Simulation summary

NbS2 (space group P63/mmc), neutral H interstitial, 24-atom cell / GFN1-xTB (tight binding) / DOS within ~0.4 eV of EF: 0.830 states/eV per atom
HfTi3N2 (space group Amm2), Sn substituting for Ti (site 2 of 2), 8.33% Sn / PBEsol / DOS within ~0.4 eV of EF: 0.520 states/eV per atom
K2WBr3Cl3 (space group Fmm2) / r2SCAN (remark: doubtful) / DOS within ~0.4 eV of EF: 0.779 states/eV per atom
Fe (space group Fm-3m) / PBEsol (remark: doubtful) / DOS within ~0.4 eV of EF: 1.613 states/eV per atom
copper (Cu), substitutional Zn atom, 1 out of 27 / PBEsol / DOS within ~0.4 eV of EF: 0.311 states/eV per atom
NbW₂S₆, nanosheet / r2SCAN+SOC / DOS within ~0.4 eV of EF: 0.293 states/eV per atom
hcp Ru (space group P63/mmc) / PBEsol / DOS within ~0.4 eV of EF: 0.766 states/eV per atom
ordered Sn₁.₅Si₅.₅C (space group Cm) / PBE / DOS within ~0.4 eV of EF: 0.186 states/eV per atom
TaMoS₂Se₂ (space group P6̄m2), Cl on the S site, 1 out of 8 / PBE+D3(BJ) / DOS within ~0.4 eV of EF: 0.296 states/eV per atom
Pt3NiSi4 (space group Cm) / PBEsol / DOS within ~0.4 eV of EF: 0.239 states/eV per atom
Ag₄In (space group P6̄m2), neutral In vacancy, supercell of 40 atoms / PBEsol (remark: doubtful) / DOS within ~0.4 eV of EF: 0.252 states/eV per atom
Ca₃TiCBi₂ (space group P6̄m2), Ge on the Bi site, 1 out of 8 / PBEsol / DOS within ~0.4 eV of EF: 0.712 states/eV per atom
Mo₃VS₂Te₆ (space group Pmm2) / rev-vdW-DF2 (remark: doubtful: the average over energy may be far from the value at the Fermi level itself, and can even change the other way) / DOS within ~0.4 eV of EF: 0.337 states/eV per atom
tr6-calcium disilicide, As on the Si site (site 1 of 2), 1 out of 16 / RPBE / DOS within ~0.4 eV of EF: 0.212 states/eV per atom
YNbSe4 (space group P-6m2), neutral Nb vacancy, 24-atom cell / PBE+D3(BJ) / DOS within ~0.4 eV of EF: 0.756 states/eV per atom
ordered Al₀.₅In₀.₅GaNAs (space group Pmm2) / PBEsol / DOS within ~0.4 eV of EF: 0.150 states/eV per atom
ordered Sn₀.₅Ge₀.₄Si₀.₁ (space group Cm), Sb on the Sn site (site 3 of 5), 1 out of 15 / PBE / DOS within ~0.4 eV of EF: 0.142 states/eV per atom
TiNbRu₄Al₂ (space group R3̄m), Mo on the Nb site, 1 out of 4 / PBEsol (remark: doubtful) / DOS within ~0.4 eV of EF: 0.387 states/eV per atom
IrPt₂PdSi₄ (space group Pm), neutral Si vacancy (site 3 of 4), (001) biaxial strain ε = +2% (indexed on the ordered crystal's axes), 32 atoms per cell / LDA / DOS within ~0.4 eV of EF: 0.310 states/eV per atom
CsCl-type ScRu, Nb on the Sc site, 1 out of 16 / PBEsol / DOS within ~0.4 eV of EF: 0.779 states/eV per atom
TaTi₃Si₃Ge (space group Pmm2), Zr on the Ti site (site 2 of 3), (001) biaxial strain ε∥ = -1.2% (ordered-cell indexing), 8.33% Zr / PBEsol / DOS within ~0.4 eV of EF: 0.576 states/eV per atom
Sr₂ZrRuO₆ (space group I4/m), N on the O site (6-fold site), doped with 16.7% nitrogen / LDA / DOS within ~0.4 eV of EF: 0.515 states/eV per atom / spin polarization near EF: 3.15 % / cell spin magnetic moment: 0.954 μB / largest atomic spin magnetic moment: 0.551 μB
Sn3SiC4 (space group P3m1) / PBEsol / DOS within ~0.4 eV of EF: 0.216 states/eV per atom
La₂Al₂I (space group P6₃/mmc), S on the I site, doped with 12.5% sulfur / r2SCAN / DOS within ~0.4 eV of EF: 0.414 states/eV per atom
Au₄CoCuSn₂ (space group I4mm) / PBE / DOS within ~0.4 eV of EF: 0.616 states/eV per atom / spin polarization near EF: -45.18 % / largest atomic spin magnetic moment: 1.257 μB
C15 HfNi₂ (space group Fd3̄m) / LDA / DOS within ~0.4 eV of EF: 0.793 states/eV per atom
Ti₃Se₄Te₂ (space group P3̄m1), neutral Ti vacancy (next to 6 Te), supercell of 36 atoms / LDA / DOS within ~0.4 eV of EF: 0.465 states/eV per atom
Sn₅Si₉ (space group Cm), B on the Si site (site 4 of 9), 1 out of 27 / PBE / DOS within ~0.4 eV of EF: 0.095 states/eV per atom
Sr₂CaTa₃O₉ (space group P4/mmm), neutral Ca-on-Sr antisite defect, supercell of 30 atoms / PBEsol / DOS within ~0.4 eV of EF: 0.230 states/eV per atom
HfZrH4 (space group Imma), neutral O interstitial, 24-atom cell / PBE / DOS within ~0.4 eV of EF: 0.249 states/eV per atom
Mg₆CuSb (space group Amm2), In on the Mg site (next to 10 Mg and 2 Sb), doped with 4.17% indium / LDA / DOS within ~0.4 eV of EF: 0.355 states/eV per atom
MoWCo4 (space group F-43m) / PBE / DOS within ~0.4 eV of EF: 1.557 states/eV per atom / spin polarization near EF: -11.15 % / largest atomic spin magnetic moment: 0.355 μB